Task: estimate the HSE06 with spin-orbit coupling result for BeCd₃S₄ (No. 31).
Answer: excess of the least direct gap over the band gap by HSE06 with spin-orbit coupling 0.00 eV and narrowing of HSE06's band gap by spin-orbit coupling 0.01 eV

Task: estimate the r²SCAN+U result for MnInO3 (P63cm).
Answer: volume 11.6 Å³/atom

Experimentally, ZnSe (F-43m) has a shear modulus of 29 GPa (polycrystal, 298 K) and a Young's modulus of 67.2 GPa (cubic).
Q: What does r²SCAN+rVV10 give for ZnSe?
A: The shear modulus is 30 GPa and the Young's modulus is 78 GPa.

Task: estimate the r²SCAN result for La₃O₃Se (No. 148).
Answer: electronic permittivity 8.41, lowest optical vibration at Γ 94 cm⁻¹, highest vibration at Γ, with the longitudinal shift 494 cm⁻¹ and mean frequency of the polar vibrations 197 cm⁻¹

Q: What does HSE give for defect chalcopyrite Al₂ZnTe₄?
A: The calculated least direct gap is 2.52 eV.

Task: estimate the HSE result for MgCdZn2Te4 (I-4).
Answer: calculated band gap 2.31 eV

Task: estimate the r²SCAN result for the (11-1) surface of CuHg2GaS4 (Cm).
Answer: surface energy 0.25 J/m2

Q: What does r²SCAN give for MnVS3 (P-1)?
A: The volume is 17.8 Å³/atom.

Task: estimate the r²SCAN result for In₄Ag₂Sc (No. 123).
Answer: resistivity at 300 K of a square wire 8 nm wide in r2SCAN, with any correction for spin-orbit coupling 36.2 μΩ cm, Drude lifetime of the electrons at 300 K in r2SCAN, with any correction for spin-orbit coupling 11.0 fs, phonon-limited resistivity at 77 K by Ziman's formula 3.44 μΩ cm, plasma energy in r2SCAN, with any correction for spin-orbit coupling 5.12 eV, rise of the phonon-limited resistivity with temperature at 300 K in r2SCAN, with any correction for spin-orbit coupling 0.347 % per K and ratio of the highest to the lowest resistivity by direction in r2SCAN, with any correction for spin-orbit coupling 1.18

Q: What does r²SCAN give for La4Ga2Sn5 (P2/m)?
A: The shear modulus is 41 GPa and the Young's modulus is 100 GPa.

Q: What does r²SCAN+U give for Fe₄NiZnO₈ (No. 216) (remark: without LO-TO splitting)?
A: The highest zone-center phonon is 664 cm-1.

Task: estimate the r²SCAN result for GaAlO2 (Ima2).
Answer: volume 12.7 Å³/atom